Computed values

crystal	space group	functional	remark	bulk modulus [GPa]
Y3Al	Pm-3m	PET-OMAD-S (machine-learned potential)	-	49
Sr2PI	P-3m1	GGA-PBEsol	-	29
TiCo2Ni	P4/mmm	MACE-MPA-0 (machine-learned potential)	-	215
FeNi5Ga2	I4/mmm	PET-OMat-S (machine-learned potential)	-	156
Ta6Zn2AlIn3	I4mm	GGA-PBEsol	-	161
BaNi2Sn2O7	I4/mmm	rigid-ion Morse (force field)	not the ground state	159
Ta2Ti3Ir	R-3m	GGA-PBEsol	-	192
CdSb2	I4_122	LDA	-	40
TiPd2In	Fm-3m	LDA	-	180
AuMgBi	R-3m	r²SCAN	-	62
SrCu2Sn	R-3m	MACE-MPA-0 (machine-learned potential)	-	49
GePbS4	I-4	GGA-PBEsol	-	14
Hf2Mn	I4/mmm	GGA-PBEsol	-	137
SrCaGe	F-43m	LDA	-	36
NbVN	P31m	GGA-PBEsol	-	277
Hf3ZrPd2	P4mm	GGA-PBEsol	-	145
RbBiCl3F	Cm	HSE	-	13
TaZr3C2N2	Cmmm	PET-OMAD-S (machine-learned potential)	-	246
AgGaP2Se5S	P1	PET-OMat-S+D3(BJ) (machine-learned potential)	-	28
SrCaCdAsP	Cmc21	GGA-PBEsol	-	50
YAuSe2	C2/m	PET-OMAD-S (machine-learned potential)	-	48
SnGe2N4	Imma	PET-OMat-S (machine-learned potential)	-	184
Mg6Rh2Pd	P-3m1	MACE-MPA-0 (machine-learned potential)	-	73
Cs2RbPF6	Fm-3m	HSE12s+SOC	-	33
Y2RhGa3	Cm	GGA-PBEsol	-	96
Pb2Mg2SeSTe2	Pm	GGA-PBEsol	-	48
Sr2TlGa3P4	Cm	PET-MAD-S 1.6 (machine-learned potential)	-	57
Cd2Hg2SeS3	C2	Stillinger-Weber (force field)	-	61
CdMg2SO2	Cm	GGA-PBEsol	-	81
Pt7Ni	Fm-3m	EAM (force field)	-	282
Sc2MoAl2Ga	C2/m	PET-OMAD-S (machine-learned potential)	-	99
NiAgAl2	Fm-3m	PET-OMat-S (machine-learned potential)	-	128